Simulation summary

Task: estimate the DFT (r2SCAN) result for BC3N in R3m.
Answer: density ρ 3.50 g cm⁻³, energy relative to competing phases 199 meV atom⁻¹ and crystal binding energy relative to isolated atoms 7.12 eV atom⁻¹

Q: What does DFT (r2SCAN) give for L10 CrPt in P4/mmm?
A: The density ρ is 14.36 g cm⁻³, the energy relative to competing phases is -113 meV atom⁻¹, the crystal binding energy relative to isolated atoms is 5.06 eV atom⁻¹ and the density of states at the Fermi level is 0.55 per eV per atom.

Task: estimate the DFT (r2SCAN) result for BaAu3GaS4 in P4/nmm.
Answer: density ρ 6.55 g cm⁻³, energy relative to competing phases 251 meV atom⁻¹ and crystal binding energy relative to isolated atoms 3.63 eV atom⁻¹

Task: estimate the DFT (r2SCAN) result for Ta2WO8 in Cm.
Answer: density ρ 7.36 g cm⁻³, energy relative to competing phases 18 meV atom⁻¹ and crystal binding energy relative to isolated atoms 7.03 eV atom⁻¹

Q: What does DFT (r2SCAN) give for BaCaSn2Sb4 in Cm?
A: The density ρ is 5.48 g cm⁻³, the energy relative to competing phases is 39 meV atom⁻¹, the crystal binding energy relative to isolated atoms is 3.19 eV atom⁻¹ and the density of states at the Fermi level is 0.12 per eV per atom.

Q: What does r2SCAN+U give for BeCoAlO4 in Pnma?
A: The density ρ is 4.63 g cm⁻³ and the energy relative to competing phases is 34 meV atom⁻¹.

Q: What does DFT (PBEsol) give for Nb2Mn3Be in R-3m?
A: The density ρ is 8.09 g cm⁻³, the energy relative to competing phases is 10 meV atom⁻¹ and the density of states at the Fermi level is 1.10 per eV per atom.

Task: estimate the DFT (r2SCAN) result for B-type lutetia (non-spin-polarized).
Answer: density ρ 10.29 g cm⁻³ and crystal binding energy relative to isolated atoms 7.25 eV atom⁻¹
Measurements on Lu2O3 (Ia-3) find a density of 9423 kg/m³.